We ran r2SCAN+rVV10//rev-vdW-DF2 on the reaction CH2C(CH2)CHO* + O* → CH2C(CH2)CO* + OH* on Ru(0001) (remark: the same calculation in rev-vdW-DF2 missed its lab check) and found that its activation barrier from the separately adsorbed reactants is 1.63 eV. When the surface reaction HCOOH* + Cl* ⟶ HCOO* + HCl* on the Mo(110) slab is calculated with rev-vdW-DF2 (remark: this method missed its lab check), the activation barrier from the separately adsorbed reactants is 1.40 eV. We ran rev-vdW-DF2 on the reaction RhCp(CO)2* + O* → Rh(cyclo[CCHCHCHCH])(CO)2* + OH* on Rh(111) precovered with 5.1 O per nm² (slab cell with a surface area of 1.57 nm²) (remark: this method missed its lab check on clean surfaces' barriers) and found that its activation barrier from the separately adsorbed reactants is 1.72 eV. We ran r2SCAN+rVV10//rev-vdW-DF2 on protonation of adsorbed acac by CH₃OH* to form Hacac* and CH₃O* on Ir(211) (Hacac: acetylacetone (enol), acac: acetylacetonate) (remark: the same calculation in rev-vdW-DF2 missed its lab check) and found that its activation barrier from the separately adsorbed reactants is 0.65 eV.